DFT results

## YCu₃S₃ [R-3, rhombohedral]
r2SCAN results
average QTAIM charge of Y: 1.93 e
average QTAIM charge of Cu: 0.48 e
average QTAIM charge of S: -1.13 e

## LaWO₄Cl [Pnma, orthorhombic]
r2SCAN results
average QTAIM charge of La: 2.28 e
average QTAIM charge of W: 3.05 e
average QTAIM charge of O: -1.14 e
average QTAIM charge of Cl: -0.76 e

## BaIn2Sn6 [Immm]
r2SCAN results
average QTAIM charge of Ba: 1.28 e
average QTAIM charge of In: 0.13 e
average QTAIM charge of Sn: -0.26 e

## LiRh₃Si₂ [P-3m1, trigonal]
r2SCAN results
average QTAIM charge of Li: 0.84 e
average QTAIM charge of Rh: -0.82 e
average QTAIM charge of Si: 0.81 e

## Ta₂RhS₆ [C2/m, monoclinic]
r2SCAN+rVV10 results
average QTAIM charge of Rh: 0.32 e
average QTAIM charge of Ta: 2.07 e
average QTAIM charge of S: -0.74 e

## Sr3RuN3 [P63/m]
r2SCAN results
average QTAIM charge of Sr: 1.38 e
average QTAIM charge of Ru: 0.58 e
average QTAIM charge of N: -1.50 e

## Mg₂AuGa₈ [P4/mmm, tetragonal]
r2SCAN results
average QTAIM charge of Mg: 1.57 e
average QTAIM charge of Au: -1.00 e
average QTAIM charge of Ga: -0.27 e

## Cs₂RbAgBr₅ [Cmc2₁, orthorhombic]
r2SCAN+rVV10 results
average QTAIM charge of Cs: 0.84 e
average QTAIM charge of Rb: 0.85 e
average QTAIM charge of Ag: 0.63 e
average QTAIM charge of Br: -0.63 e

## MnSc₂O₄ [Fd-3m, cubic]
r2SCAN+U results
average QTAIM charge of Mn: 1.51 e
average QTAIM charge of Sc: 2.07 e
average QTAIM charge of O: -1.41 e

## La₂MgIr₃Si₄ [P-4m2, tetragonal]
r2SCAN results
average QTAIM charge of La: 1.58 e
average QTAIM charge of Mg: 1.57 e
average QTAIM charge of Ir: -1.89 e
average QTAIM charge of Si: 0.24 e

## Ag4Zn2In [P1]
r2SCAN results
average QTAIM charge of Ag: -0.18 e
average QTAIM charge of Zn: 0.19 e
average QTAIM charge of In: 0.34 e

## Ta₅W₄Ru [P4/mmm, tetragonal]
r2SCAN results
average QTAIM charge of Ta: 0.81 e
average QTAIM charge of W: -0.70 e
average QTAIM charge of Ru: -1.22 e

## Co₂ZnAl₃ [P4/mmm, tetragonal]
r2SCAN results
average QTAIM charge of Co: -2.21 e
average QTAIM charge of Zn: -0.83 e
average QTAIM charge of Al: 1.75 e

## La₂Cu₃Sn₆ [Cmcm, orthorhombic]
r2SCAN results
average QTAIM charge of La: 1.45 e
average QTAIM charge of Cu: -0.38 e
average QTAIM charge of Sn: -0.29 e

## Sr₂CuAu₃Sb₄ [P-4m2, tetragonal]
r2SCAN+rVV10 results
average QTAIM charge of Sr: 1.47 e
average QTAIM charge of Cu: 0.01 e
average QTAIM charge of Au: -0.84 e
average QTAIM charge of Sb: -0.11 e

## Y₄C₂Se [R-3m, rhombohedral]
r2SCAN+rVV10 results
average QTAIM charge of Y: 1.54 e
average QTAIM charge of C: -2.36 e
average QTAIM charge of Se: -1.44 e

## Y₃RhSn₂ [Pnma, orthorhombic]
r2SCAN results
average QTAIM charge of Y: 1.60 e
average QTAIM charge of Rh: -1.64 e
average QTAIM charge of Sn: -1.58 e

## V6Mo5Ir [Immm]
r2SCAN results
average QTAIM charge of V: 0.77 e
average QTAIM charge of Mo: -0.54 e
average QTAIM charge of Ir: -1.94 e

## Zr2Al3 [Fdd2]
r2SCAN results
average QTAIM charge of Zr: 1.06 e
average QTAIM charge of Al: -0.71 e

## In₂UCl₄F₂ [C2/m, monoclinic]
r2SCAN+rVV10 results
average QTAIM charge of In: 0.85 e
average QTAIM charge of U: 2.56 e
average QTAIM charge of Cl: -0.71 e
average QTAIM charge of F: -0.72 e

## YAg₂ScO₄ [P-3m1, trigonal]
r2SCAN results
average QTAIM charge of Ag: 0.50 e
average QTAIM charge of Y: 2.19 e
average QTAIM charge of Sc: 2.12 e
average QTAIM charge of O: -1.33 e

## ZrTi₂In₄ [I4/mmm, tetragonal]
r2SCAN results
average QTAIM charge of Zr: 1.26 e
average QTAIM charge of Ti: 0.98 e
average QTAIM charge of In: -0.81 e

## LaGa [Pm-3m, cubic]
r2SCAN results
average QTAIM charge of La: 1.21 e
average QTAIM charge of Ga: -1.21 e

## In₂Ga₆Al [Cmmm, orthorhombic]
r2SCAN results
average QTAIM charge of In: 0.21 e
average QTAIM charge of Ga: -0.27 e
average QTAIM charge of Al: 1.18 e

## Fe₂MnAl [P4/mmm, tetragonal]
r2SCAN results
average QTAIM charge of Fe: -0.39 e
average QTAIM charge of Mn: -0.30 e
average QTAIM charge of Al: 1.09 e

## Pa₂NiSi₃ [Pmm2, orthorhombic]
r2SCAN results
average QTAIM charge of Pa: 1.58 e
average QTAIM charge of Ni: -1.02 e
average QTAIM charge of Si: -0.71 e

## LiPr(SO₄)₂ [P2₁/c, monoclinic]
r2SCAN results
average QTAIM charge of Li: 0.91 e
average QTAIM charge of Pr: 2.41 e
average QTAIM charge of S: 4.11 e
average QTAIM charge of O: -1.44 e

## K₃OAt [Pm-3m, cubic]
r2SCAN+rVV10 results
average QTAIM charge of K: 0.78 e
average QTAIM charge of O: -1.53 e
average QTAIM charge of At: -0.80 e

## Ca8Mg2Au [C2/m]
r2SCAN results
average QTAIM charge of Ca: 1.11 e
average QTAIM charge of Mg: -2.78 e
average QTAIM charge of Au: -3.36 e

## Tl₂SnGeBr₆ [P2₁/c, monoclinic]
r2SCAN+rVV10 results
average QTAIM charge of Tl: 0.71 e
average QTAIM charge of Sn: 1.19 e
average QTAIM charge of Ge: 1.01 e
average QTAIM charge of Br: -0.60 e

## Sr3IrCu [Pmmn]
r2SCAN results
average QTAIM charge of Sr: 1.18 e
average QTAIM charge of Ir: -2.28 e
average QTAIM charge of Cu: -1.26 e

## Na₃Tb₂ScTe₆ [C2/m, monoclinic]
r2SCAN+rVV10 results
average QTAIM charge of Na: 0.85 e
average QTAIM charge of Tb: 1.78 e
average QTAIM charge of Sc: 1.73 e
average QTAIM charge of Te: -1.31 e